formula  symmetry  case  method  remark  density of electronic states g(E) within roughly 0.2 eV on either side of the Fermi level [states/eV per atom]
Ru4RhAl5(101) surface  P4/mmm, No. 123  8.7 Å film  DFT-r2SCAN  -  0.646
YbPd2Si  -  (010) surface slab, about 10 Å thick  GAM  -  0.565
Pt3Ag7  -  (110) surface slab, about 9 Å thick ({111} on the underlying cubic axes), with Cu for the outermost Ag  DFT-HSE06  doubtful  0.277
BaRu2As2  -  (101) surface slab, about 8 Å thick (on the ordered crystal's own axes), with Sb for the outermost As  DFT-r2SCAN  -  0.861
BaPb3(0001) surface  R-3m, No. 166  5.7 Å film  rev-vdW-DF2  -  0.516
ZrRh8Sb2  Immm  (001) surface, 18.2 Å film  DFT-PBEsol  -  0.954
LaYRuCu(110) surface  F-43m, No. 216  9.8 Å film  vdW-DF3-opt1  doubtful  0.694
Ti4Nb4Zn  I4/mmm  (100) surface, 14.0 Å film  DFT-PBEsol  -  1.262
Ca3PdIn3Sn2(10-10) surface  P-62m, No. 189  19.6 Å film  HSE03  doubtful  0.396
Ge2C  I41/amd  (110) surface, 14.7 Å film  r2SCAN+rVV10  -  0.204
AgF(10-10) surface  P63/mmc, No. 194  13.2 Å film  DFT-PBEsol  -  0.138
VMoAs4  Cm  (010) surface, 4.9 Å film  r2SCAN+SOC  -  0.611
TaSn2SSe5  Cm  sheet, 1 layer  BEEF-vdW  -  0.188
Sc5AsSe5(100) surface  C2/m, No. 12  5.7 Å film  r2SCAN+D3(BJ)-ATM+SOC  -  0.413
Sc2ZrPd3  P4/mmm, No. 123  -  r2SCAN-L  -  0.884
SrRh2Bi2(010) surface  P21/m, No. 11  4.7 Å film  DFT-r2SCAN  -  0.576